{"compound": "I-42d CdSnP2(100) on R-3m CuGaO2(01-12)", "method": "r2SCAN+rVV10", "interfacial work of separation [J m-2]": 0.587, "shortest interfacial contact distance [angstrom]": 2.35, "interfacial dipole [eV]": 0.0112}